Calculated properties

Formula, Symmetry, Case, Functional, N(E) within ~0.4 eV of EF [states/eV per atom]
WNb3STe7, Pm, -, r²SCAN, 0.532
TaVC2, P-6, on the lattice of TaNbC2, revPBE, 0.609